DFT results

adsorbate-free Cu(110), N atom (in H3N2; bonded to 2 H and N, and to Cu of the surface) of the adsorbed product of the step N2H4 → NHNH2* + H* (N2H4 dissociates at a bond to H), adsorbate coverage of 0.93 per nm² by r2SCAN+rVV10 (remark: the product may have lower forms) -> r(N-H) 1.02 angstrom, N-N bond distance 1.47 angstrom, r(N_ads–Cu_surf) 2.16 angstrom, height above the topmost non-hydrogen atom of the adsorbate-free surface 1.8 angstrom
OH/H-terminated Si(100)-(2×1) (one of each per dimer, all OH on the same side of the dimer row), N atom (in C12H31MoN4; bonded to H, 2 C and Mo; donating an H bond to O) of reacted Mo(NtBu)2(NMe2)2 (turned into C12H31MoN4 (with H from the slab, on O)), adsorbate coverage of 0.42 per nm² by r2SCAN+rVV10 (remark: the surface is metastable, as it has a lower form; other products may be lower) -> r(N-H) 1.02 angstrom, r(N-C) 1.47 angstrom, r(N-Mo) 2.30 angstrom, H-to-acceptor separation in the H bond donated to oxygen 2.12 angstrom, height above the topmost non-hydrogen atom of the adsorbate-free surface 1.5 angstrom